Task: estimate the r2SCAN result for Mg<sub>3</sub>Hf<sub>4</sub>Zr<sub>2</sub> intermetallic (P-1, #2) (under 3 GPa).
Answer: lattice constant a 5.492 Å, lattice constant b 5.493 Å, lattice constant c 7.813 Å, density 8.106 g/cm³, mean distance to the nearest neighbour 3.062 Å and shortest distance from Mg to its first shell of neighbours 3.159 Å

Q: What does HSE06 give for ordered Rb<sub>1.5</sub>K<sub>0.5</sub>S (P-4m2, #115)?
A: The lattice constant a is 5.447 Å, the lattice constant c is 7.702 Å, the density is 2.614 g/cm³ and the mean distance to the nearest neighbour is 3.327 Å.

Task: estimate the HSE06 result for CdZn<sub>2</sub>HgSeTe<sub>3</sub> (Cm, #8) (-1% (001) biaxial strain).
Answer: lattice constant a 8.735 Å, lattice constant b 8.703 Å, lattice constant c 6.366 Å, density 6.215 g/cm³, mean distance to the nearest neighbour 2.617 Å and shortest distance from Te to its first shell of neighbours 2.657 Å

Task: estimate the r2SCAN result for ordered AgCl<sub>0.75</sub>Br<sub>0.25</sub> (I-42m, #121).
Answer: lattice constant a 6.051 Å, lattice constant c 12.10 Å, density 4.631 g/cm³ and mean distance to the nearest neighbour 2.607 Å

Task: estimate the r2SCAN result for Al<sub>4</sub>NSb<sub>3</sub> (I-42m, #121).
Answer: lattice constant a 5.744 Å, lattice constant c 11.11 Å, density 4.416 g/cm³, mean distance to the nearest neighbour 2.224 Å, shortest distance from Al to its first shell of neighbours 1.955 Å and longest distance from Al to its first shell of neighbours 1.955 Å

Q: What does r2SCAN give for the silver gallium aluminum oxide Ag<sub>2</sub>GaAlO<sub>4</sub> (I-4, #82)?
A: The lattice constant a is 5.043 Å, the lattice constant c is 8.233 Å, the density is 5.972 g/cm³, the mean distance to the nearest neighbour is 1.929 Å and the mean distance from Ag to its 4 nearest neighbours is 2.390 Å.

Task: estimate the r2SCAN result for Ta2Nb2CN (P3m1) (+2% biaxial strain in the (11-20) plane).
Answer: lattice constant a 3.153 Å, lattice constant c 9.989 Å, density 11.27 g/cm³, mean distance to the nearest neighbour 2.183 Å, shortest distance from C to its first shell of neighbours 2.186 Å and longest distance from C to its first shell of neighbours 2.234 Å

Q: What does r2SCAN give for Bi<sub>3</sub>O<sub>4</sub>Br (P4/mmm, #123)?
A: The lattice constant a is 3.949 Å, the lattice constant c is 9.350 Å, the density is 8.781 g/cm³ and the mean distance to the nearest neighbour is 2.433 Å.

Q: What does r2SCAN give for Ga4Al2P3As3 (P-4m2)?
A: The lattice constant a is 3.937 Å, the lattice constant c is 16.67 Å, the density is 4.179 g/cm³, the mean distance to the nearest neighbour is 2.396 Å, the shortest distance from As to its first shell of neighbours is 2.436 Å and the longest distance from As to its first shell of neighbours is 2.439 Å.

As measured, Nd3PbN (Pm-3m) has a = 5.067 Å (cubic antiperovskite).
Q: What does PBEsol give for Nd3PbN (Pm-3m)?
A: The lattice constant a is 4.897 Å, the density is 9.245 g/cm³ and the mean distance to the nearest neighbour is 2.651 Å.

Q: What does r2SCAN give for TaV2N (C2/m)?
A: The lattice constant a is 7.961 Å, the lattice constant b is 4.395 Å, the lattice constant c is 2.837 Å, the density is 9.994 g/cm³, the mean distance to the nearest neighbour is 2.012 Å and the β of the conventional cell is 96.33 °.

Q: What does r2SCAN give for Ca2La4CoNi3 (Cm) (-1% biaxial strain in the (001) plane)?
A: The lattice constant a is 8.043 Å, the lattice constant b is 7.672 Å, the lattice constant c is 8.768 Å, the density is 5.491 g/cm³, the mean distance to the nearest neighbour is 2.853 Å and the shortest distance from Ca to its first shell of neighbours is 3.372 Å.

Task: estimate the r2SCAN result for Al<sub>2</sub>BP<sub>3</sub> (P3m1, #156) (under 1.5 GPa).
Answer: lattice constant a 3.633 Å, lattice constant c 9.091 Å, density 2.519 g/cm³, mean distance to the nearest neighbour 2.163 Å, shortest distance from P to its first shell of neighbours 1.966 Å and longest distance from P to its first shell of neighbours 2.355 Å

Measurements on unstrained TiN (Fm-3m) find a density of 5.43 g/cm³ (theoretical (fully dense) value). Measurements on unstrained TiN (cubic, Fm-3m) find a = 4.24 Å (298 K).
Task: estimate the r2SCAN result for rock-salt TiN (+2.4% (111) biaxial strain).
Answer: lattice constant a 4.280 Å, density 5.249 g/cm³, mean distance to the nearest neighbour 2.140 Å, shortest distance from Ti to its first shell of neighbours 2.140 Å, longest distance from Ti to its first shell of neighbours 2.140 Å and strain normal to the (111) plane -1.516 %

Task: estimate the r2SCAN result for the cesium zinc antimonide CsZnSb (R3m, #160).
Answer: lattice constant a 4.557 Å, lattice constant c 18.99 Å, density 4.667 g/cm³ and mean distance to the nearest neighbour 2.917 Å

Q: What does HSE06 give for the lead cadmium tin sulfide PbCdSnS<sub>3</sub> (P3m1, #156) (-0.75% (0001) biaxial strain)?
A: The lattice constant a is 4.041 Å, the lattice constant c is 10.00 Å, the density is 6.274 g/cm³, the mean distance to the nearest neighbour is 2.832 Å, the shortest distance from S to its first shell of neighbours is 2.745 Å and the longest distance from S to its first shell of neighbours is 2.974 Å.

Q: What does r2SCAN give for BaSrNBr (R3m, #160)?
A: The lattice constant a is 3.993 Å, the lattice constant c is 23.07 Å, the density is 4.986 g/cm³ and the mean distance to the nearest neighbour is 2.827 Å.

When ZnS (wurtzite 2H, P63mc) at ambient pressure is measured, the density is 4.09 g/cm³ (X-ray density). When ZnS (wurtzite, P63mc) at ambient pressure is measured, a = 3.82, c = 6.25 Å.
Q: What does r2SCAN give for wurtzite ZnS (P6<sub>3</sub>mc, #186) (under 2 GPa)?
A: The lattice constant a is 3.775 Å, the lattice constant c is 6.196 Å, the density is 4.233 g/cm³, the mean distance to the nearest neighbour is 2.315 Å, the shortest distance from S to its first shell of neighbours is 2.315 Å and the longest distance from S to its first shell of neighbours is 2.318 Å.

Task: estimate the HSE06 result for Ruddlesden-Popper Rb<sub>3</sub>Cd<sub>2</sub>Cl<sub>7</sub>.
Answer: lattice constant a 5.260 Å, lattice constant c 26.61 Å, density 3.290 g/cm³ and mean distance to the nearest neighbour 2.805 Å

Measurements on SrCu2SiS4 (trigonal) find a density of 3.825 g/cm³ (from X-ray cell).
Task: estimate the r2SCAN result for SrCu<sub>2</sub>SiS<sub>4</sub> (I-42m, #121).
Answer: lattice constant a 6.208 Å, lattice constant c 8.194 Å, density 3.902 g/cm³ and mean distance to the nearest neighbour 2.294 Å

In the lab, Ti3Pt (Pm-3n) shows a = 5.024 Å (A15).
Q: What does r2SCAN give for A15 Ti<sub>3</sub>Pt?
A: The lattice constant a is 5.022 Å, the density is 8.880 g/cm³, the mean distance to the nearest neighbour is 2.585 Å, the shortest distance from Pt to its first shell of neighbours is 2.807 Å and the longest distance from Pt to its first shell of neighbours is 2.807 Å.

Task: estimate the r2SCAN result for TaNbCN (P6<sub>3</sub>mc, #186).
Answer: lattice constant a 3.124 Å, lattice constant c 10.56 Å, density 11.15 g/cm³ and mean distance to the nearest neighbour 2.189 Å

Q: What does r2SCAN give for the rhodium aluminum sulfide RhAl<sub>3</sub>S<sub>6</sub> (R-3, #148)?
A: The lattice constant a is 6.008 Å, the lattice constant c is 16.82 Å, the density is 3.565 g/cm³, the mean distance to the nearest neighbour is 2.382 Å and the mean distance from Al to its 6 nearest neighbours is 2.409 Å.

Q: What does r2SCAN give for Ag<sub>2</sub>Au intermetallic (I4/mmm, #139)?
A: The lattice constant a is 2.900 Å, the lattice constant c is 12.37 Å, the density is 13.18 g/cm³, the mean distance to the nearest neighbour is 2.899 Å, the shortest distance from Au to its first shell of neighbours is 2.900 Å and the longest distance from Au to its first shell of neighbours is 2.912 Å.